DFT results

With PET-MAD-S 1.6+D3(BJ) (machine-learned potential), we obtain for Mg2HgZnSe4 (space group I-42m) (remark: without LO-TO splitting) a highest optical phonon frequency at Γ of 294 1/cm.

With r²SCAN, we obtain for CsKSe (space group R-3m) (remark: without LO-TO splitting) a highest optical phonon frequency at Γ of 130 1/cm.

With r²SCAN, we obtain for YGe2 (space group I4/mmm) (remark: without LO-TO splitting) a highest optical phonon frequency at Γ of 299 1/cm.

With GFN1-xTB (tight binding), we obtain for Ge3PbC4 (space group Pm) (remark: without LO-TO splitting) a highest optical phonon frequency at Γ of 1156 1/cm.

With PET-OMat-S (machine-learned potential), we obtain for Ti2Co (space group I4/mmm) (at 4 GPa) (remark: without LO-TO splitting) a highest optical phonon frequency at Γ of 344 1/cm.

With HSE06, we obtain for Zr2Ga (space group I4/mcm) (remark: without LO-TO splitting) a highest optical phonon frequency at Γ of 230 1/cm.

With PET-OMat-S (machine-learned potential), we obtain for La2FeSn (space group R3m) (remark: not the ground state; without LO-TO splitting) a highest optical phonon frequency at Γ of 197 1/cm.

With r²SCAN, we obtain for half-Heusler TiCoAs (at 12 GPa) (remark: without LO-TO splitting) a highest optical phonon frequency at Γ of 324 1/cm.

Calculations on NaIrF6 (space group R-3) (uniaxial strain ε = +3% along [1-100]) with PBEsol (remark: without LO-TO splitting) yield a highest optical phonon frequency at Γ of 661 1/cm.

Calculations on RbKAuAs (space group Ama2) with PET-MAD-S 1.6 (machine-learned potential) (remark: without LO-TO splitting) yield a highest optical phonon frequency at Γ of 203 1/cm.

Calculations on Sc2O2Se (space group P-3m1) (uniaxial strain ε = -2% along [0001]) with SevenNet-l3i5 (machine-learned potential) (remark: without LO-TO splitting) yield a highest optical phonon frequency at Γ of 492 1/cm.

With PET-OMAD-S (machine-learned potential), we obtain for Cu4HfTe4 (space group I-42m) (remark: without LO-TO splitting) a highest optical phonon frequency at Γ of 215 1/cm.

Calculations on Cd2Zn3Se5 (space group I-4m2) with r²SCAN (remark: without LO-TO splitting) yield a highest optical phonon frequency at Γ of 229 1/cm.

With PET-OMat-S (machine-learned potential), we obtain for Sr2HfO4 (space group Pbam) ((001)-plane biaxial strain: -1.5%) (remark: without LO-TO splitting) a highest optical phonon frequency at Γ of 630 1/cm.

Calculations on Pd8TeS (space group P-4) with PBEsol (remark: without LO-TO splitting) yield a highest optical phonon frequency at Γ of 290 1/cm.

Calculations on Mg2Sc2Au3Zn (space group P-4m2) with PBEsol (remark: without LO-TO splitting) yield a highest optical phonon frequency at Γ of 268 1/cm.